AgSc4Zr in P4/mmm, in the unit cell of MgSc4Zr
functional: rMS-RPBEl
calculated energy band gap: 0.00 eV

TiWS2Se2 in Cm
functional: r²SCAN+SOC
remark: doubtful: it includes the strain energy of another functional's geometry
E_form: -0.94 eV atom⁻¹